First-principles data

PtAl (space group P213), free-standing 1.03 nm thick (110) film, 18 atomic layers, both faces Al-terminated and cut 0.65 Å above the next Al/Pt layer | DFT (r2SCAN) | g(EF), electronic density of states per atom at the Fermi level: 0.286 states/(eV atom)
NbSi2 (space group No. 180), freestanding 0.22 nm thick membrane with (0001) surface orientation, made, thickness of 1 atomic plane | DFT (r2SCAN) (remark: magnetic here, unlike the bulk, perhaps spuriously; another spin state competes) | g(EF), electronic density of states per atom at the Fermi level: 1.16 states/(eV atom)
Rh (space group No. 225), freestanding 0.66 nm thick membrane with (111) surface orientation, made, slab of 3 atomic layers, ordered O adlayer (8 atoms/nm²) on the top surface | DFT (r2SCAN) (remark: magnetic here, unlike the bulk, perhaps spuriously; functionals differ widely on its moments) | DOS(EF) normalised by the number of atoms in the conductor: 1.25 states/(eV atom)
Mo (space group No. 229), freestanding 1.73 nm thick membrane with (100) surface orientation, made, thickness of 11 atomic planes | DFT (r2SCAN) | g(EF), electronic density of states per atom at the Fermi level: 0.739 states/(eV atom)
TaC (space group No. 225), N randomly substituted for C, concentration 6% on the carbon sublattice, 2.9 per 100 sites overall | r2SCAN on PBEsol geometries | g(EF), electronic density of states per atom at the Fermi level: 0.31 states/(eV atom)
Mo3Al (space group No. 223), vacancies created by randomly removing Mo atoms, concentration 4% on the molybdenum sublattice, 3.1 per 100 sites overall | LDA on PBEsol geometries | g(EF), electronic density of states per atom at the Fermi level: 0.45 states/(eV atom)
Al2Sc (space group Fd-3m), randomly placed Sc vacancies, 5.9 per 100 lattice sites, or 18% of the Sc sites | LDA on PBEsol geometries | g(EF), electronic density of states per atom at the Fermi level: 0.58 states/(eV atom)
W (space group No. 229), freestanding 3.01 nm thick membrane with (100) surface orientation, made, thickness of 19 atomic planes | PBEsol on rescaled r2SCAN geometries | g(EF), electronic density of states per atom at the Fermi level: 0.619 states/(eV atom)
RuAl (space group No. 221), free-standing [100] NW (diameter 0.82 nm), 12-atom Al6Ru6 repeat unit | PBEsol on rescaled r2SCAN geometries (remark: functionals differ widely on its moments) | g(EF), electronic density of states per atom at the Fermi level: 0.990 states/(eV atom)
TaN (space group No. 187), vacancies created by randomly removing Ta atoms, concentration 12% on the tantalum sublattice, 5.9 per 100 sites overall | r2SCAN on PBEsol geometries | g(EF), electronic density of states per atom at the Fermi level: 0.17 states/(eV atom)
NiSi (space group Pnma), randomly placed Si atoms on Ni sites, 3.1 per 100 lattice sites, or 6% of the Ni sites | r2SCAN on PBEsol geometries (remark: a cell changed shape, which a film might not allow) | g(EF), electronic density of states per atom at the Fermi level: 0.31 states/(eV atom)
Au (space group No. 225), freestanding 1.75 nm thick membrane with (110) surface orientation, made, thickness of 12 atomic planes | PBEsol + non-self-consistent spin-orbit coupling on rescaled r2SCAN geometries | g(EF), electronic density of states per atom at the Fermi level: 0.321 states/(eV atom)
CoSi (space group P213), randomly placed interstitial N atoms, 12.0 per 100 lattice sites | r2SCAN on PBEsol geometries (remark: run without spin, though such a defect may be magnetic; not fully relaxed) | g(EF), electronic density of states per atom at the Fermi level: 0.37 states/(eV atom)
CoAl (space group No. 221), free-standing [111] NW (diameter 0.42 nm), 6-atom Al3Co3 repeat unit | DFT-PBEsol | g(EF), electronic density of states per atom at the Fermi level: 0.994 states/(eV atom)
Al3Sc (space group No. 221), free-standing [100] NW (diameter 1.73 nm), 56-atom Al42Sc14 repeat unit | PBEsol on rescaled r2SCAN geometries | g(EF), electronic density of states per atom at the Fermi level: 0.257 states/(eV atom)
WSi2 (space group No. 139), free-standing [100] NW (diameter 1.26 nm), 30-atom W10Si20 repeat unit | PBEsol + non-self-consistent spin-orbit coupling on rescaled r2SCAN geometries | g(EF), electronic density of states per atom at the Fermi level: 0.552 states/(eV atom)
Pd2Si (space group P-62m), randomly placed interstitial O atoms, 5.8 per 100 lattice sites | LDA on PBEsol geometries (remark: many defects may have changed form on relaxing; a cell changed shape, which a film might not allow) | g(EF), electronic density of states per atom at the Fermi level: 0.27 states/(eV atom)
WC (space group No. 187), Si randomly substituted for W, concentration 24% on the tungsten sublattice, 11.8 per 100 sites overall | DFT-PBEsol (remark: some light atoms bonded to each other) | g(EF), electronic density of states per atom at the Fermi level: 0.24 states/(eV atom)
Mo2N (space group I41/amd), free-standing 0.55 nm diameter [110] nanowire, 12 atoms per repeat, as Mo8N4 | PBEsol on rescaled r2SCAN geometries (remark: partly reconstructed from the ideal cut; functionals differ widely on its moments; its moments gain little, and may vanish with more k-points) | electronic DOS per atom at the Fermi energy (smearing applied, Fermi energy in the bandgap): 0.390 states/(eV atom)
Co (space group No. 194), freestanding 0.99 nm thick membrane with (0001) surface orientation, made, thickness of 5 atomic planes | DFT-PBEsol (remark: a lower magnetic state may have been missed) | g(EF), electronic density of states per atom at the Fermi level: 1.09 states/(eV atom)
Al3Hf (space group No. 139), Hf randomly substituted for Al, D0₂₂-type, defect concentration 8% on the aluminum sublattice, 6.2 per 100 sites overall | r2SCAN on PBEsol geometries | g(EF), electronic density of states per atom at the Fermi level: 0.40 states/(eV atom)
NbAs (space group No. 109), freestanding 0.59 nm thick membrane with (001) surface orientation, made, thickness: 4 atomic layers, termination: asymmetric (Nb on top), adsorbate: Cl (ordered, top side only), coverage: 8.3 atoms/nm² | RPBE on rescaled r2SCAN geometries | DOS(EF) normalised by the number of atoms in the conductor: 0.693 states/(eV atom)
Ir (space group Fm-3m), free-standing 1.68 nm diameter [100] nanowire, 60 atoms per repeat | RPBE on rescaled r2SCAN geometries | g(EF), electronic density of states per atom at the Fermi level: 0.915 states/(eV atom)
RhAl (space group No. 221), freestanding 1.89 nm thick membrane with (110) surface orientation, made, thickness of 9 atomic planes | RPBE on rescaled r2SCAN geometries | g(EF), electronic density of states per atom at the Fermi level: 0.300 states/(eV atom)